Calculated properties

[HISS] interface-adjacent H interstitial in the SiO2/GaN(1-100) heterostructure, 3.3 Å into the amorphous SiO2 from interface 1, bonded to 1 O at charge +1, bonded to 1 Si at charge -1 (remark: one site in one model; its depth differs with its charge; the same calculation in HSE06 missed its lab check): transition level above valence band of GaN (+1/-1) = 3.65 eV